1. HfSiO<sub>4</sub>/Si(001), O atom (bonded to 1 Si at 1.67 Å and 2 Hf at 2.11 to 2.30 Å; 5.2 Å from the defect's centre; 3.2 Å into the amorphous HfSiO4 from the interface) at an O vacancy (charge +2; 2.8 Å into the amorphous HfSiO4 from the interface) in a stack: HSE06 hybrid DFT (remark: one small model of the interface) O IAO charge (ground state) -0.87 e
2. amorphous Al<sub>2</sub>O<sub>3</sub> on an amorphous InGaZnO<sub>4</sub> substrate, O atom (bonded to 1 Zn at 1.93 Å, 2 Ga at 1.99 to 2.10 Å and 1 In at 2.14 Å; 2.4 Å from the defect's centre; 3.9 Å into the amorphous InGaZnO4 from the interface) at an O vacancy (charge 0; 3.9 Å into the amorphous InGaZnO4 from the interface) in a stack: HSE06 hybrid DFT (remark: one small model of the interface; includes a wider rearrangement of the stack) O IAO charge (ground state) -0.91 e
3. amorphous Al<sub>2</sub>O<sub>3</sub> on an amorphous InGa<sub>3</sub>Zn<sub>2</sub>O<sub>8</sub> substrate, O atom (bonded to 3 Al at 1.77 to 2.01 Å; 4.1 Å from the defect's centre; 4.1 Å into the amorphous Al2O3 from the other interface) at an O vacancy (charge +2; 5.2 Å into the amorphous Al2O3 from the interface) in a stack: HSE06 hybrid DFT (remark: one small model of the interface) O IAO charge (ground state) -0.88 e
4. Al<sub>2</sub>O<sub>3</sub>/SiO<sub>2</sub>/Si(001), O atom (bonded to 2 Si at 1.62 to 1.64 Å with an angle of 157°; 1.6 Å from the defect's centre; 0.1 Å into the Si from the Si/SiO2 interface at the channel's upper face) at a Si dangling bond (backed by two Si and one O) (charge 0; spin moment 1 μB; 0.6 Å into the Si from the Si/SiO2 interface at the channel's upper face) in a stack: HSE06 hybrid DFT (remark: one small model of the interface) O IAO charge (ground state) -0.90 e
5. amorphous HfO<sub>2</sub> on an amorphous Al<sub>2</sub>O<sub>3</sub> substrate, O atom (bonded to 1 Al at 1.74 Å and 2 Hf at 2.09 to 2.32 Å; 2.6 Å from the defect's centre; 1.0 Å into the amorphous HfO2 from the interface) at an O vacancy with added H (charge -1; 0.3 Å into the amorphous HfO2 from the interface) in a stack: HSE06 hybrid DFT (remark: one small model of the interface; includes a wider rearrangement of the stack) O IAO charge (ground state) -0.87 e
6. amorphous HfO<sub>2</sub> on an amorphous In<sub>2</sub>O<sub>3</sub> substrate, O atom (bonded to 1 H at 0.97 Å and 2 In at 2.11 to 2.20 Å; bonded to the added H; 3.0 Å into the amorphous In2O3 from the interface) at an In vacancy with added 3 H (charge 0; 3.4 Å into the amorphous In2O3 from the interface) in a stack: HSE06 hybrid DFT (remark: one small model of the interface; includes a wider rearrangement of the stack) O IAO charge (ground state) -0.78 e
7. 1L MoS<sub>2</sub> covered by amorphous HfO<sub>2</sub>, O atom (bonded to 3 Hf at 2.03 to 2.19 Å; 4.4 Å from the defect's centre; 6.6 Å into the amorphous HfO2 from the interface) at an O vacancy (charge +2; 5.1 Å into the amorphous HfO2 from the interface) in a stack: HSE06 on HSE06+D3(BJ) geometries (remark: one small model of the interface; includes a wider rearrangement of the stack) O IAO charge (ground state) -0.78 e
8. amorphous Al<sub>2</sub>O<sub>3</sub> layer on beta-Ga<sub>2</sub>O<sub>3</sub>(-201), O atom (bonded to 3 Al at 1.77 to 1.82 Å; 2.3 Å from the defect's centre; 2.8 Å into the amorphous Al2O3 from the interface) at an O vacancy (charge +1; spin moment 1 μB; 4.4 Å into the amorphous Al2O3 from the interface) in a stack: HSE06 hybrid DFT (remark: one small model of the interface; the glass has partly ordered) O IAO charge (ground state) -0.90 e